When the band of the C-H stretch of CH3 bonded to C (the lower in wavenumber of 2 such; 2 modes per cell) at the reacting site after the step SiH3(NiPr2) → SiH3* + NiPr2* on bare Mo(110) (1.1 nm² cell) is calculated with GGA-PBEsol (remark: the product may have lower forms), the ⟨d⟩ of the stretching bonds is 1.116 Å. We ran rev-vdW-DF2 on the band of the Si-H stretch of SiH bonded to Ge and two Si (one mode per cell) at the reacting site after the step GeH4(g) → GeH3* + H* (at two bonded surface atoms (bare Ge and bare Ge)) on Si(110) surface with all other sites capped by H (1.3 nm² supercell) (remark: the product may have lower forms) and found that its ⟨d⟩ of the stretching bonds is 1.508 Å. We ran r²SCAN+rVV10 on the band of the symmetric Ti-Cl stretch of Cl bonded to Ru and Ti (mixed with the Ru-Cl stretch of Cl bonded to Ru and Ti; one mode per cell) at the reacting site before the step TiCl3* → TiCl2* + Cl* (earlier: TiCl4 dissociates at its bond to Cl) on clean Ru(0001) surface (1.0 nm² supercell) and found that its ⟨d⟩ of the stretching bonds is 2.324 Å, its bond-projected interatomic force constant in Cartesian coordinates is 7.2 eV/Å² and its share of the assigned vibration in the band is 71 %. We ran rev-vdW-DF2 on the band of the symmetric N-H stretch of NH2 bonded to Si (one mode per cell) at the reacting site before the step N-HfCl3* + N2H4 → N-HfCl2(NHNH2)* + HCl (earlier: HfCl4 binds at N-H and loses Cl as HCl) on β-Si₃N₄(0001) functionalized with NH₂ at 6.0/nm² and NH at 6.0/nm² (1.5 nm² supercell) and found that its ⟨d⟩ of the stretching bonds is 1.018 Å.